Computed values

Mg2Cu3Bi (R-3m) by r2SCAN => mass per unit volume 6.773 g/cm^3, average nearest-neighbor distance 2.668 Å, unit-cell parameter a 4.883 Å, unit-cell parameter c 15.96 Å, average distance from the Bi site to its 6 nearest neighbors 3.011 Å
WRuCu2 (Ama2) by r2SCAN => mass per unit volume 12.99 g/cm^3, average nearest-neighbor distance 2.535 Å, unit-cell parameter a 4.345 Å, b lattice parameter 9.160 Å, unit-cell parameter c 5.292 Å, average distance from the Cu site to its 12 nearest neighbors 2.646 Å